formula  symmetry  system  functional  remark  p-orbital spin population in the atom's PAW sphere [electrons]
monoclinic HfO2  P2_1/c  nearest-neighbor Sn_Hf–N_i pair, charge 0, spin 1/2, about C1 symmetry, nucleus: O with 1 N at 1.32 Å and 2 Hf at 2.15 to 2.48 Å, part of the defect, 1.32 Å from the atom with the most spin  HSE06 hybrid DFT  -  0.303
wurtzite GaN  P6_3mc  nearest-neighbor Al_Ga–Mg_Ga pair, charge 0, spin 1/2, about C1 symmetry, nucleus: N with 3 Ga at 1.90 to 1.91 Å and 1 Mg at 2.04 Å, 3.34 Å from the atom with the most spin  HSE06 hybrid DFT  may not be the lowest state of this charge; not fully relaxed; the cell is far too small for this state  0.023
monoclinic ZrO2  -  nearest-neighbor Al_Zr–La_Zr pair, charge -1, spin 1/2, about C1 symmetry, nucleus: O with 3 Zr at 2.05 to 2.14 Å, 4.8 Å from the atom with the most spin  HSE06 hybrid DFT  this charge is never the stable one  0.014
wurtzite AlN  P63mc  Si on Al's site next to Y on Al's site, charge 0, spin 1/2, about C1 symmetry, nucleus: N with 1 Si at 1.81 Å and 3 Al at 1.90 to 1.96 Å, 1.81 Å from the atom with the most spin  HSE06 hybrid DFT  -  0.034
theta-Al2O3  -  nearest-neighbor Ga_Al–Si_Al pair, charge 0, spin 1/2, on the Al site with 4 O at a mean 1.77 Å and the Al site with 4 O at a mean 1.77 Å, about C1 symmetry, nucleus: O with 1 Ga at 1.90 Å and 3 Al at 1.91 to 1.94 Å, 3.37 Å from the atom with the most spin  HSE06 hybrid DFT  this charge is never the stable one  0.038